Computed values

When intact adsorbed MeCHO on α-cristobalite SiO₂(101) with 4.9 Q³ silanols/nm² (surface coverage 0.61 nm⁻²) is calculated with r2SCAN on r2SCAN+rVV10 geometries (remark: at best metastable, as a reacted form is lower), the vacuum-level shift upon adsorption (vs. the adsorbate-free surface) is -0.45 eV.